When Ti2TaMoC3 (space group P-1) (P-1 order with 60% unlike pairs) is calculated with WC (remark: doubtful: it includes the strain energy of another functional's geometry), the energy per atom referenced to the P-1-ordered phase with 80% unlike pairs is -4.221 meV atom⁻¹.